Simulation summary

Pd8Pt3Mg2(010) surface (space group P-1, #2), 17.7 Å film; PET-MAD-S 1.6 (machine-learned potential); surface formation energy 1.7 J/m²
Rh2FeTi3(110) surface (space group P4/mmm, #123), 6.2 Å film; r²SCAN; surface formation energy 2.3 J/m²